At the optPBE-vdW level, HfZrTaTiO8 (P2) shows a net magnetization of 0.08 μ_B/atom.
At the HSE06 level, a KTlSe3(110) slab (Cmc21) (6.0 Å film) shows a ⟨dNN⟩ of 2.690 Å, a film thickness measured between the outermost atomic centers of 5.887 Å and a minimum atomic pair distance r_min of 2.358 Å.
At the HSE06 level, a S-for-O substitution (site 3 of 3) in La3BiO3 (C2/m) (16.7% S) shows a lattice parameter a of 14.09 Å, a lattice parameter b of 4.186 Å, a length of lattice vector c of 13.57 Å, an average nearest-neighbor distance at the 4-coordinate dopant site of 2.945 Å and a ΔV/V (per-atom volumes) of 8.639 %.
According to SevenNet-l3i5 (machine-learned potential), Zr4Pd4Cu4Ga2AlIn (I-42m) has a compression modulus of 125 GPa.